First-principles data

OsNaO3 (space group Pnma, #62) was studied in DFT-r2SCAN, where its V/N equals 11 Å³ per atom.
GaLa4Te3 (space group P2/c, #13) was studied in r²SCAN+rVV10, where its ΔHf equals -1.6 eV atom⁻¹.
Within r²SCAN+rVV10, AgAlSnTe4 (space group I-4) is found to have a shear modulus G of 15 GPa and a Young's modulus (Y) of 39 GPa.
Within DFT-r2SCAN, the (001) surface of ScIn3S6 (space group I41/amd) is found to have an ionization potential (IP) of 6.2 eV.
Ga2Cd2Se5 (space group P2_1, #4) was studied in r²SCAN+rVV10, where its ΔHf equals -0.7 eV atom⁻¹.
VCu2KS4 (space group Ama2, #40) was studied in DFT-r2SCAN, where its shear modulus G equals 12 GPa and its Young's modulus (Y) equals 32 GPa.
Within the RPA on a reaction (on r²SCAN's orbitals, with some energies from r²SCAN), LiBH3 (space group C2/m, #12) (remark: with the correction of another form of a product) is found to have an energy required to liberate one H2 molecule at the RPA level of 0.46 eV per molecule.
Within r²SCAN+rVV10, triclinic Na4P4O12·4H2O(1-10) is found to have a specific surface energy of 0.4 J/m^2.
YAsO (space group P4/nmm, #129) was studied in r²SCAN+rVV10, where its shear modulus G equals 75 GPa and its Young's modulus (Y) equals 186 GPa.
BiCoZr (space group F-43m, #216) was studied in r²SCAN+rVV10, where its ρ equals 10.18 g/cm3, its E_compound − E_competing phases equals -91 meV per atom and its cohesive energy per atom equals 4.91 eV atom⁻¹.
Eu3GeO (space group Imma, #74) was studied in DFT-r2SCAN, where its calculated bandgap energy equals 0.0 eV.
Within DFT-r2SCAN, AgLiF3(021) (space group Cmmm, #65) is found to have an ionization potential (IP) of 6.7 eV.
Within DFT-r2SCAN, HfMgF6 (space group Fm-3m, #225) is found to have a ΔHf of -4.0 eV atom⁻¹.
zinc-blende gallium mononitride(110) was studied in DFT-r2SCAN, where its ionization potential (IP) equals 5.9 eV. In the lab, GaN (P63mc) shows an ionisation energy of 7.5 eV (p-type; sum of electron affinity and band gap).
Within r²SCAN+U, CoCu2SiO5 (space group C2/m, #12) is found to have a ΔHf of -1.7 eV atom⁻¹.
chalcopyrite cadmium tin diarsenide (start: HSE06) was studied in G0W0 from HSE06 with spin-orbit coupling, where its energy margin of the class assignment at the G0W0 level equals 0.22 eV and its E_inv (G0W0, negative for inverted bands) equals 0.22 eV.
Sc4Te3Se (space group Cmmm) was studied in DFT-r2SCAN, where its ΔHf equals -1.4 eV atom⁻¹.
CaAlO4B (space group Ccc2, #37) was studied in diffusion Monte Carlo on cohesion (with LDA's fixed nodes), where its DMC cohesive energy equals 6.38 eV atom⁻¹.
Within DFT-r2SCAN, AlZnSc (space group P6_3/mmc, #194) is found to have a ρ of 4.30 g/cm3, an E_compound − E_competing phases of 16 meV per atom, a cohesive energy per atom of 3.50 eV atom⁻¹ and a DOS(EF) of 0.56 per eV per atom.
Within derived from the RPA on formation and cohesion (on r²SCAN's orbitals), BaSrO2 (space group R-3m) is found to have a formation energy per oxygen atom in the random phase approximation of -5.79 eV.
Al2Au7Mg(116) (space group I4/mmm, #139) was studied in DFT-r2SCAN, where its specific surface energy equals 0.9 J/m^2.
Y2Sr3O6 (space group I4/mmm, #139) was studied in DFT-HSE06, where its calculated bandgap energy equals 4.1 eV.
Within DFT-r2SCAN, Zr3Ta2C5 (space group R-3m) is found to have a bulk modulus B0 of 273 GPa.
pyrochlore yttrium dititanate(331) was studied in DFT-r2SCAN, where its specific surface energy equals 1.3 J/m^2.
zinc-blende CdSe (space group F-43m) was studied in r²SCAN+rVV10, where its ρ equals 5.59 g/cm3, its E_compound − E_competing phases equals -379 meV per atom and its cohesive energy per atom equals 2.73 eV atom⁻¹. In experiments on it, the density is 5.674 g/cm³ (sphalerite). In experiments on CdSe (P63mc), the cohesive energy is 484 kJ/mol (heats of formation).
Within DFT-r2SCAN, Ir3Fe (space group Pm-3m, #221) is found to have a ΔHf of -0.1 eV atom⁻¹.
Within DFT-r2SCAN, Ga5Mn2Sc (space group P4/mmm, #123) is found to have a calculated bandgap energy of 0.0 eV.
Within DFT-HSE06, Zr2Se3S3 (space group Pm) is found to have a calculated bandgap energy of 1.3 eV.
Sr2Tl2O5 (space group Cmc2_1, #36) was studied in DFT-r2SCAN, where its ΔHf equals -1.8 eV atom⁻¹.
Within DFT-r2SCAN, Ga2TaHf3(110) (space group Fmm2, #42) is found to have a work function Φ of 3.8 eV.
IrSbTe(100) (space group P2_13, #198) was studied in DFT-r2SCAN, where its ionization potential (IP) equals 5.0 eV.
sodium metathioborate(10-11) (space group R-3c, #167) was studied in r²SCAN+rVV10, where its specific surface energy equals 0.3 J/m^2.